First-principles data

r2SCAN+rVV10//rev-vdW-DF2 run on the reaction Mo(PF3)3* → Mo(PF3)2* + PF3* on Si-terminated hexagonal MoSi2(10-11) (remark: the same calculation in rev-vdW-DF2 missed its lab check) finished: forward barrier Ea,fwd, referenced to the adsorbed reactant = 1.84 eV
rev-vdW-DF2 run on elementary step HCOOH* → HCO* + OH* on Rh(111) at an F precoverage of 9.9 nm⁻², 1.01 nm² cell (remark: this method missed its lab check on clean surfaces' barriers; the layer rearranges into a higher form than its reference, and a lower one may exist) finished: forward barrier Ea,fwd, referenced to the adsorbed reactant = 1.97 eV, reverse activation barrier from the separately adsorbed products = 0.86 eV, apparent activation barrier, referenced to the gas-phase reactant = 0.53 eV
rev-vdW-DF2 run on the reaction COH* → CO* + H* on Si-terminated HfSi(210) (axes b < c < a) (remark: this method missed its lab check) finished: forward barrier Ea,fwd, referenced to the adsorbed reactant = 0.59 eV
r2SCAN+rVV10//rev-vdW-DF2 run on reaction CHCHCC* → C₂H₂* + C2* on Si/Ti-terminated C54-TiSi₂(131) (axes a < b < c) (remark: the same calculation in rev-vdW-DF2 missed its lab check) finished: forward barrier Ea,fwd, referenced to the adsorbed reactant = 1.83 eV